First-principles data

Calculations on Ag5AuSn2 (space group Amm2) with r2SCAN meta-GGA (remark: doubtful: it includes the strain energy of another functional's geometry) yield an energy of formation of 0.00 eV/atom.

Calculations on GaAl$_{3}$NSb$_{3}$ (space group No. 8) with DFT (PBE) yield an energy of formation of -0.14 eV/atom.

Calculations on SrZrIn$_{3}$Sn$_{3}$ (space group No. 99) with SevenNet-0 (machine-learned potential) yield an energy of formation of -0.30 eV/atom.

With PW91, we obtain for AuGaSe$_{2}$ (space group No. 156) an energy of formation of -0.24 eV/atom.

Calculations on strontium stannate (space group No. 194) with PBE+D3(BJ) yield an energy of formation of -1.88 eV/atom.

Calculations on In2GaAlP4 (space group R3m) with rSCAN (remark: doubtful: it includes the strain energy of another functional's geometry) yield an energy of formation of -0.47 eV/atom.

With DFT (PBEsol), we obtain for iron telluride (space group No. 194) an energy of formation of 0.16 eV/atom.

Calculations on ordered Ga$_{0.2}$Al$_{0.8}$As (space group No. 160) with TPSS (remark: doubtful: it includes the strain energy of another functional's geometry) yield an energy of formation of -0.46 eV/atom.

With DFT (PBE), we obtain for LaPbAlTiO$_{6}$ (space group No. 216) an energy of formation of -2.79 eV/atom.

With DFT (PBEsol), we obtain for Sn$_{2}$CdS$_{3}$ (space group No. 164) an energy of formation of -0.48 eV/atom.

Calculations on Li$_{2}$MnP$_{2}$O$_{8}$ (space group No. 15) with PBE+U yield an energy of formation of -2.51 eV/atom.

Calculations on NiCoB2 (space group I-4m2) with DFT (PBE) yield an energy of formation of -0.32 eV/atom.

With MACE-MPA-0 (machine-learned potential), we obtain for Nb$_{3}$Co$_{3}$Ge$_{2}$Si (space group No. 174) an energy of formation of -0.48 eV/atom.

Calculations on SnGe$_{2}$Se$_{2}$Te (space group No. 164) with SevenNet-l3i5 (machine-learned potential) yield an energy of formation of -0.24 eV/atom.

With PET-OMAD-S (machine-learned potential), we obtain for ordered Mg$_{0.5}$Zn$_{0.5}$ (space group No. 221) an energy of formation of -0.08 eV/atom. Measurements on MgZn (phase not stated) find a formation enthalpy of -4 kcal/mol (298 K).

Calculations on Mo4FeS8 (space group F-43m) with WC (remark: doubtful: it includes the strain energy of another functional's geometry) yield an energy of formation of -0.84 eV/atom.